polar o-phase (Pca21) HfO2 (001) film with 6 layers of metal ions and vacuum on both sides, polar axis c, 1×2 cell, with 2 × (OH⁻ added on the positive face and H⁺ added on the negative face), doped with 1 La for Hf and 1 F for O per 52 Å² cell, dopants in the outermost cation layer at the polarization's negative face by PBEsol on r2SCAN+rVV10 geometries (remark: the same calculation in r2SCAN+rVV10 missed its lab check) → energy change on moving La from the middle of the film to the given site (negative if favorable) -1.744 eV per La